DFT results

| formula | symmetry | system | theory | remark | result | measured |
|---|---|---|---|---|---|---|
| trigonal yttrium mercury oxide Y2HgO4 | No. 164 | temperature: 300 | r²SCAN | - | max. principal κ_L (300 K, BTE, r2SCAN) 6.60 W m⁻¹ K⁻¹; r2SCAN-BTE orientationally averaged lattice thermal conductivity at room temperature in the isotopically pure limit 6.51 W m⁻¹ K⁻¹; fractional four-phonon contribution to the inverse lifetime of heat-carrying phonons at room temperature from Boltzmann transport theory at the r2SCAN level 5.8 %; κ-weighted median phonon MFP (r2SCAN, BTE, 300 K) 49.0 nm; a-axis lattice thermal conductivity at room temperature (r2SCAN, phonon BTE) 6.60 W m⁻¹ K⁻¹; κ_lat,b (300 K, BTE, r2SCAN) 6.60 W m⁻¹ K⁻¹ | - |
| tetragonal magnesium mercury telluride MgHgTe2 | No. 122 | temperature: 300 | r²SCAN | - | max. principal κ_L (300 K, BTE, r2SCAN) 0.81 W m⁻¹ K⁻¹; r2SCAN-BTE orientationally averaged lattice thermal conductivity at room temperature in the isotopically pure limit 0.81 W m⁻¹ K⁻¹; fractional four-phonon contribution to the inverse lifetime of heat-carrying phonons at room temperature from Boltzmann transport theory at the r2SCAN level 30.6 %; κ-weighted median phonon MFP (r2SCAN, BTE, 300 K) 41.2 nm; a-axis lattice thermal conductivity at room temperature (r2SCAN, phonon BTE) 0.79 W m⁻¹ K⁻¹; κ_lat,b (300 K, BTE, r2SCAN) 0.79 W m⁻¹ K⁻¹ | - |
| tetragonal lanthanum telluride La4Te7 | No. 117 | temperature: 300 | r2SCAN+rVV10 | without scattering by electrons; metallic, and in good metals electrons carry most of the heat; the lattice part leaves out scattering by electrons, so may be too high | max. principal κ_L (300 K, BTE, r2SCAN) 2.16 W m⁻¹ K⁻¹; r2SCAN-BTE orientationally averaged lattice thermal conductivity at room temperature in the isotopically pure limit 2.14 W m⁻¹ K⁻¹; a-axis lattice thermal conductivity at room temperature (r2SCAN, phonon BTE) 2.16 W m⁻¹ K⁻¹; κ_lat,b (300 K, BTE, r2SCAN) 2.16 W m⁻¹ K⁻¹; lattice contribution to the c-axis thermal conductivity at room temperature from Boltzmann transport theory at the r2SCAN level 2.03 W m⁻¹ K⁻¹ | - |
| orthorhombic Sr-Ca-Sn compound SrCaSn | No. 62 | - | r2SCAN+rVV10 | - | max. principal κ_L (300 K, BTE, r2SCAN) 2.42 W m⁻¹ K⁻¹ | - |
| trigonal cadmium hafnium nitride CdHfN2 | No. 156 | - | r²SCAN | - | max. principal κ_L (300 K, BTE, r2SCAN) 8.39 W m⁻¹ K⁻¹ | - |
| Sr-åkermanite (Sr2MgSi2O7) | P-421m | - | r2SCAN+rVV10 | - | max. principal κ_L (300 K, BTE, r2SCAN) 3.49 W m⁻¹ K⁻¹ | - |
| α-boron | - | - | r²SCAN | - | max. principal κ_L (300 K, BTE, r2SCAN) 172.01 W m⁻¹ K⁻¹; κ_L(isotopically pure)/κ_L(natural) − 1 (r2SCAN, 300 K) 16.7 % | - |
| orthorhombic cadmium zinc sulfide Cd2ZnS3 | No. 36 | temperature: 300 | r2SCAN+rVV10 | - | max. principal κ_L (300 K, BTE, r2SCAN) 8.46 W m⁻¹ K⁻¹; r2SCAN-BTE orientationally averaged lattice thermal conductivity at room temperature in the isotopically pure limit 8.24 W m⁻¹ K⁻¹; fractional four-phonon contribution to the inverse lifetime of heat-carrying phonons at room temperature from Boltzmann transport theory at the r2SCAN level 24.2 %; κ-weighted median phonon MFP (r2SCAN, BTE, 300 K) 151.3 nm; a-axis lattice thermal conductivity at room temperature (r2SCAN, phonon BTE) 7.50 W m⁻¹ K⁻¹; κ_lat,b (300 K, BTE, r2SCAN) 7.95 W m⁻¹ K⁻¹ | - |
| tetragonal CaMg3SiN4 | No. 88 | - | r²SCAN | - | max. principal κ_L (300 K, BTE, r2SCAN) 4.90 W m⁻¹ K⁻¹ | - |
| double perovskite Sr2CdWO6 | No. 14 | - | r²SCAN | - | max. principal κ_L (300 K, BTE, r2SCAN) 2.94 W m⁻¹ K⁻¹ | - |
| thorutite (thorium titanate) | - | - | r²SCAN | - | max. principal κ_L (300 K, BTE, r2SCAN) 4.80 W m⁻¹ K⁻¹ | - |
| tetragonal copper beryllium gallium selenide CuBeGaSe3 | No. 122 | temperature: 300 | r2SCAN+rVV10 | - | max. principal κ_L (300 K, BTE, r2SCAN) 10.85 W m⁻¹ K⁻¹; r2SCAN-BTE orientationally averaged lattice thermal conductivity at room temperature in the isotopically pure limit 10.28 W m⁻¹ K⁻¹; fractional four-phonon contribution to the inverse lifetime of heat-carrying phonons at room temperature from Boltzmann transport theory at the r2SCAN level 9.8 %; κ-weighted median phonon MFP (r2SCAN, BTE, 300 K) 246.9 nm; a-axis lattice thermal conductivity at room temperature (r2SCAN, phonon BTE) 10.85 W m⁻¹ K⁻¹; κ_lat,b (300 K, BTE, r2SCAN) 10.85 W m⁻¹ K⁻¹ | - |
| tetragonal zinc beryllium telluride ZnBeTe2 | No. 115 | - | r2SCAN+rVV10 | - | max. principal κ_L (300 K, BTE, r2SCAN) 22.65 W m⁻¹ K⁻¹ | - |
| In2Ga4O9 | C2/m | temperature: 300 | r²SCAN | - | max. principal κ_L (300 K, BTE, r2SCAN) 14.86 W m⁻¹ K⁻¹; r2SCAN-BTE orientationally averaged lattice thermal conductivity at room temperature in the isotopically pure limit 11.75 W m⁻¹ K⁻¹; fractional four-phonon contribution to the inverse lifetime of heat-carrying phonons at room temperature from Boltzmann transport theory at the r2SCAN level 4.5 %; κ-weighted median phonon MFP (r2SCAN, BTE, 300 K) 104.0 nm; a-axis lattice thermal conductivity at room temperature (r2SCAN, phonon BTE) 9.08 W m⁻¹ K⁻¹; κ_lat,b (300 K, BTE, r2SCAN) 14.86 W m⁻¹ K⁻¹ | - |
| tetragonal digallium pentatelluride | No. 87 | - | r2SCAN+rVV10 | - | max. principal κ_L (300 K, BTE, r2SCAN) 4.28 W m⁻¹ K⁻¹ | - |
| monoclinic sodium vanadium oxide Na2VO3 | No. 15 | temperature: 300 | r²SCAN | without scattering by spins | max. principal κ_L (300 K, BTE, r2SCAN) 4.41 W m⁻¹ K⁻¹; r2SCAN-BTE orientationally averaged lattice thermal conductivity at room temperature in the isotopically pure limit 3.87 W m⁻¹ K⁻¹; a-axis lattice thermal conductivity at room temperature (r2SCAN, phonon BTE) 4.36 W m⁻¹ K⁻¹; κ_lat,b (300 K, BTE, r2SCAN) 3.85 W m⁻¹ K⁻¹; lattice contribution to the c-axis thermal conductivity at room temperature from Boltzmann transport theory at the r2SCAN level 3.34 W m⁻¹ K⁻¹ | - |
| inverse spinel zinc orthostannate | No. 74 | - | r2SCAN+rVV10 | - | max. principal κ_L (300 K, BTE, r2SCAN) 16.35 W m⁻¹ K⁻¹ | - |
| tetragonal Hg2SiS4 | No. 121 | - | r²SCAN | - | max. principal κ_L (300 K, BTE, r2SCAN) 0.55 W m⁻¹ K⁻¹ | - |
| triclinic Ga2GeO5 | No. 2 | temperature: 300 | r²SCAN | - | max. principal κ_L (300 K, BTE, r2SCAN) 11.47 W m⁻¹ K⁻¹; r2SCAN-BTE orientationally averaged lattice thermal conductivity at room temperature in the isotopically pure limit 9.76 W m⁻¹ K⁻¹; fractional four-phonon contribution to the inverse lifetime of heat-carrying phonons at room temperature from Boltzmann transport theory at the r2SCAN level 4.0 %; κ-weighted median phonon MFP (r2SCAN, BTE, 300 K) 94.2 nm; a-axis lattice thermal conductivity at room temperature (r2SCAN, phonon BTE) 10.36 W m⁻¹ K⁻¹; κ_lat,b (300 K, BTE, r2SCAN) 8.55 W m⁻¹ K⁻¹ | - |
| dolomite (calcium magnesium carbonate) | - | temperature: 300 | r²SCAN | - | max. principal κ_L (300 K, BTE, r2SCAN) 7.58 W m⁻¹ K⁻¹; r2SCAN-BTE orientationally averaged lattice thermal conductivity at room temperature in the isotopically pure limit 7.19 W m⁻¹ K⁻¹; fractional four-phonon contribution to the inverse lifetime of heat-carrying phonons at room temperature from Boltzmann transport theory at the r2SCAN level 14.0 %; κ-weighted median phonon MFP (r2SCAN, BTE, 300 K) 17.6 nm; a-axis lattice thermal conductivity at room temperature (r2SCAN, phonon BTE) 7.58 W m⁻¹ K⁻¹; κ_lat,b (300 K, BTE, r2SCAN) 7.58 W m⁻¹ K⁻¹ | thermal conductivity = 4.7 W/(m K) (dolomite, single crystal, in the basal plane, 298 K) |
| GaAlN2 | Pna21 | temperature: 300 | r²SCAN | - | max. principal κ_L (300 K, BTE, r2SCAN) 111.11 W m⁻¹ K⁻¹; r2SCAN-BTE orientationally averaged lattice thermal conductivity at room temperature in the isotopically pure limit 113.11 W m⁻¹ K⁻¹; fractional four-phonon contribution to the inverse lifetime of heat-carrying phonons at room temperature from Boltzmann transport theory at the r2SCAN level 2.0 %; κ-weighted median phonon MFP (r2SCAN, BTE, 300 K) 854.9 nm; a-axis lattice thermal conductivity at room temperature (r2SCAN, phonon BTE) 107.90 W m⁻¹ K⁻¹; κ_lat,b (300 K, BTE, r2SCAN) 107.06 W m⁻¹ K⁻¹ | - |
| AlSiCN | Pmn21 | temperature: 300 | r²SCAN | - | max. principal κ_L (300 K, BTE, r2SCAN) 294.25 W m⁻¹ K⁻¹; r2SCAN-BTE orientationally averaged lattice thermal conductivity at room temperature in the isotopically pure limit 262.00 W m⁻¹ K⁻¹; fractional four-phonon contribution to the inverse lifetime of heat-carrying phonons at room temperature from Boltzmann transport theory at the r2SCAN level 1.5 %; κ-weighted median phonon MFP (r2SCAN, BTE, 300 K) 443.3 nm; a-axis lattice thermal conductivity at room temperature (r2SCAN, phonon BTE) 294.25 W m⁻¹ K⁻¹; κ_lat,b (300 K, BTE, r2SCAN) 237.46 W m⁻¹ K⁻¹ | - |
| triclinic calcium metagermanate | No. 2 | - | r²SCAN | - | max. principal κ_L (300 K, BTE, r2SCAN) 2.48 W m⁻¹ K⁻¹ | - |
| monoclinic zinc indium sulfide Zn5In2S8 | No. 3 | temperature: 300 | r²SCAN | - | max. principal κ_L (300 K, BTE, r2SCAN) 9.67 W m⁻¹ K⁻¹; r2SCAN-BTE orientationally averaged lattice thermal conductivity at room temperature in the isotopically pure limit 8.91 W m⁻¹ K⁻¹; fractional four-phonon contribution to the inverse lifetime of heat-carrying phonons at room temperature from Boltzmann transport theory at the r2SCAN level 10.0 %; κ-weighted median phonon MFP (r2SCAN, BTE, 300 K) 180.6 nm; a-axis lattice thermal conductivity at room temperature (r2SCAN, phonon BTE) 9.65 W m⁻¹ K⁻¹; κ_lat,b (300 K, BTE, r2SCAN) 7.51 W m⁻¹ K⁻¹ | - |
| tetragonal lithium silver oxide LiAgO | No. 139 | - | r²SCAN | - | max. principal κ_L (300 K, BTE, r2SCAN) 7.27 W m⁻¹ K⁻¹ | - |
| cubic Hf3GeO8 | No. 215 | - | r²SCAN | - | max. principal κ_L (300 K, BTE, r2SCAN) 6.83 W m⁻¹ K⁻¹ | - |
| orthorhombic calcium tantalum nitride CaTa2N4 | No. 40 | - | r²SCAN | - | max. principal κ_L (300 K, BTE, r2SCAN) 16.67 W m⁻¹ K⁻¹ | - |
| half-Heusler hafnium nickel tin | No. 216 | - | r²SCAN | - | max. principal κ_L (300 K, BTE, r2SCAN) 19.07 W m⁻¹ K⁻¹ | - |
| In3AlSb4 | P-43m | - | r²SCAN | - | max. principal κ_L (300 K, BTE, r2SCAN) 12.79 W m⁻¹ K⁻¹ | - |
| orthorhombic Be2PN3 | No. 36 | - | r²SCAN | - | max. principal κ_L (300 K, BTE, r2SCAN) 137.24 W m⁻¹ K⁻¹ | - |
| LaSbO4 | P21/c | - | r²SCAN | - | max. principal κ_L (300 K, BTE, r2SCAN) 5.24 W m⁻¹ K⁻¹ | - |
| Ge2Te3 | C2/m | temperature: 300 | r2SCAN+rVV10 | - | max. principal κ_L (300 K, BTE, r2SCAN) 0.87 W m⁻¹ K⁻¹; r2SCAN-BTE orientationally averaged lattice thermal conductivity at room temperature in the isotopically pure limit 0.65 W m⁻¹ K⁻¹; fractional four-phonon contribution to the inverse lifetime of heat-carrying phonons at room temperature from Boltzmann transport theory at the r2SCAN level 21.1 %; κ-weighted median phonon MFP (r2SCAN, BTE, 300 K) 6.2 nm; a-axis lattice thermal conductivity at room temperature (r2SCAN, phonon BTE) 0.71 W m⁻¹ K⁻¹; κ_lat,b (300 K, BTE, r2SCAN) 0.87 W m⁻¹ K⁻¹ | - |